DFT results

Compound & Symmetry & Theory & Result \\
\hline
Fe₂PtPd & Pmmm, #47 & PET-OMat-S (machine-learned potential) & volume per atom 13.1 A^3/atom \\
GeSiCSn & P3m1 & DFT (PBE) & density of electronic states g(E) within roughly 0.4 eV on either side of the Fermi level 0.091 states/eV per atom \\